Calculated properties

1. cubic InAgRbCsBr6 (F-43m, #216): PBEsol (remark: doubtful: the cell and its end members may not have kept one structure) energy relative to the composition-weighted average of Cs2AgInBr6 and Rb2AgInBr6 in their Fm-3m forms 0.181 meV atom⁻¹